Calculated properties

Within LDA, a (10-10) slab of wurtzite gallium arsenide (space group P6$_3$mc, no. 186) (6.9-Å-thick slab) is found to have a theoretical smallest direct gap of 1.127 eV. Experimentally, bulk GaAs (F-43m) has a band gap of 1.42 eV (298 K, direct). GeSi13 (space group R3m) was studied in GFN1-xTB (tight binding), where its elastic constant C13 equals 45.35 GPa, its elastic constant C33 equals 159.2 GPa, its elastic constant C44 equals 40.88 GPa, its Poisson's ratio (Hill average) equals 0.268 and its Vickers hardness (empirical estimate) equals 6.920 GPa. The (001) surface of SnSiGe2 (space group C2/m) (7.1 Å film, hydrogen-capped) was studied in PBE, where its electron affinity equals 3.75 eV. A $\mathrm{N_{i}}^{0}$ center in InGaN$_2$ (space group Cm, no. 8) (36 atoms/cell) was studied in PBE+D3, where its net spin moment of the cell equals 1.074 μB and its largest spin moment on one atom equals 0.454 μB. Within PBE+SOC, monoclinic InGaAl2N4 (space group Pm) (remark: doubtful: it includes the strain energy of another functional's geometry) is found to have an energy of mixing from InAlN2 and GaAlN2 in the Pmn21 structure of 21.00 meV/atom. Ga$_5$AsSb$_4$ (space group Imm2, no. 44) was studied in PBE, where its bulk modulus equals 47 GPa. Within PET-OMAD-S (machine-learned potential), TaNbN$_2$ (space group P-6m2, no. 187) is found to have a shear modulus (Hill average) of 193.9 GPa, a Young's modulus (Hill average) of 480.3 GPa, an elastic constant C11 of 540.7 GPa, an elastic constant C12 of 177.5 GPa, an elastic constant C13 of 158.6 GPa and an elastic constant C33 of 695.0 GPa. A $\mathrm{Vac_{Si}}^{0}$ center in β-silicon nitride (space group P6$_3$/m, no. 176) (42 atoms/cell) was studied in PBEsol (remark: doubtful: the moment doesn't fit the electron count, so bands are partly filled on this k-mesh), where its net spin moment of the cell equals 3.6 μB and its largest spin moment on one atom equals 0.665 μB.